When ScInAlGaN4 (#10) is calculated with r2SCAN meta-GGA (remark: doubtful: it includes the strain energy of another functional's geometry), the E_f is -0.8 eV atom⁻¹. When the (010) face of Ru2PtNi (#8) (thickness t = 8.0 Å) is calculated with GGA-PBE (remark: doubtful: it includes the strain energy of another functional's geometry), the surface energy σ is 2.6 J m⁻². When the (100) face of Pd2Ni3 (#12) (thickness t = 7.4 Å) is calculated with GGA-PBE, the DOS near E_F (about ±0.2 eV) is 1.694 states/eV per atom, the spin polarization near E_F is -81.16 % and the maximum spin magnetic moment on a single atom is 0.892 μ_B. When CuAl2-type Ta2Ni is calculated with GGA-PBEsol, the theoretical energy band gap is 0.0 eV. As measured, Ta2Ni (I4/mcm) has a band gap of 0 eV (C16, a metal, no gap). When Sc4O3SeS2 (C2) is calculated with DFT-LDA (remark: doubtful: it includes the strain energy of another functional's geometry), the ΔH_mix relative to Sc4O3S3 (R32) and Sc4O3Se3 (R32) is 1.752 meV per atom. We ran r2SCAN+D3(BJ) on Ga substituting for Cd (next to 4 Te) in Mg2Cd2STe3 (Pmm2) (1 in 8) and found that its theoretical maximum gap around the Fermi energy is 1.464 eV and its theoretical HOMO-LUMO energy gap ΔE_HL is 0.000 eV. When the (100) surface of Sc3In2N5 (C2/m) (4.7 Å film) is calculated with PET-OMat-S+D3(BJ) (machine-learned potential), the surface energy σ is 3.2 J m⁻². We ran MACE-MPA-0 (machine-learned potential) on YCI (C2/m) (remark: doubtful: it includes the strain energy of another functional's geometry) and found that its E_f is -1.0 eV atom⁻¹. When a neutral S antisite on the Sb site in cobalt antimony sulfide (#198) (24 atoms per supercell, pure elements as reference) is calculated with LAK (remark: doubtful: it includes the strain energy of another functional's geometry), the E_f is 0.2 eV. We ran GGA-PBE on InGaS3 (#8) and found that its cell volume per atom is 25 Å3/atom. We ran GGA-PBEsol on the (001) face of zirconium dodecaboride (#225) (thickness t = 7.4 Å) and found that its WF is 5.4 eV. When a (10-10) slab of iron monosilicide (thickness ≈ 7 Å) is calculated with vdW-DF-cx, the DOS near E_F (about ±0.2 eV) is 0.954 states/eV per atom, the spin polarization near E_F is -4.38 % and the maximum spin magnetic moment on a single atom is 0.860 μ_B. We ran DFT-LDA on an In dopant on a Zn site in Cd2ZnTe3 (#156) (1 in every 4 substituted) (remark: doubtful: it includes the strain energy of another functional's geometry) and found that its ΔE_sub is 0.8 eV. When AgSbTeSe (#119) is calculated with SevenNet-l3i5 (machine-learned potential), the cell volume per atom is 26 Å3/atom. When Hf substituting for La in La2O2Se (P-3m1) (1 in 12) is calculated with PET-OMat-S (machine-learned potential), the ΔE_sub is 1.7 eV. When AgAl (#166) is calculated with PW91, the theoretical energy band gap is 0.0 eV. We ran GGA-PBEsol on the (110) face of silver (thickness t = 8.6 Å) and found that its DOS(E_F) is 0.347 states/eV per atom. We ran EAM (force field) on the (11-20) face of FeCoNi (#156) (thickness t = 5.0 Å) and found that its surface energy σ is 2.0 J m⁻². When the (11-20) surface of ZnSnAs2 (P3m1) (6.3 Å film) is calculated with PET-MAD-S 1.6 (machine-learned potential), the surface energy σ is 0.6 J m⁻². When the (11-20) surface of ilmenite-type MgSnO3 (R-3) (10.7 Å film) is calculated with revPBE+D3(BJ), the electron affinity χ is 5.1 eV. We ran rev-vdW-DF2 on an isolated sheet of 3R-MoSSe (1 layer thick) (remark: doubtful) and found that its electron affinity χ is 3.7 eV. We ran r2SCAN meta-GGA on the (110) face of germanium diselenide (#205) (thickness t = 9.6 Å) (remark: doubtful: it includes the strain energy of another functional's geometry) and found that its surface energy σ is 0.1 J m⁻². We ran HSE06@PBE on the (11-20) face of InAlCTe (#160) (thickness t = 3.9 Å) and found that its theoretical E_g (direct) is 2.299 eV. When the (010) face of tin monosulfide (#62) (thickness t = 8.0 Å) is calculated with WC, the electron affinity χ is 4.1 eV. In the lab, SnS (Pnma) shows an electron affinity of 3.65 eV (single crystal, 300 K, XPS and IPES). When an isolated sheet of TaSSe (#186) (1 layer thick) is calculated with PBE+D3(BJ), the E_f is -0.9 eV atom⁻¹. We ran MACE-MPA-0 (machine-learned potential) on a neutral vacancy on the O sublattice (site 3 of 4) in Mg4CdZnO6 (#10) (24 atoms per supercell, pure elements as reference) and found that its E_f is 7.2 eV. We ran r2SCAN+D3(BJ) on a sheet of Ga2TeSe (R3m) (3 layers) (remark: doubtful) and found that its IP is 5.7 eV. We ran r2SCAN meta-GGA on Sn substituting for Al (6-fold site) in Al2SiO5 (Pnnm) (1 in 8) and found that its a-axis lattice constant is 7.834 Å, its lattice constant b is 7.977 Å, its cell length c is 5.733 Å, its average nearest-neighbor distance at the 6-coordinate dopant site is 2.186 Å and its change in cell volume per atom is 4.910 %. We ran GGA-PBEsol on the (001) face of thallium(I) chloride (#225) (thickness t = 9.8 Å) and found that its theoretical energy band gap is 2.7 eV. Experimentally, bulk TlCl (cubic, Pm-3m) has a band gap of 3.2 eV. When Nb3Cd (#223) is calculated with MACE-MPA-0 (machine-learned potential), the incompressibility is 119 GPa. We ran GGA-PBEsol on GaAlNAs (#156) and found that its DOS near E_F (about ±0.2 eV) is 0.144 states/eV per atom. When manganese molybdate (#13) is calculated with DFT-LDA (remark: not the ground state), the magnetization M is 0.4 μB per atom.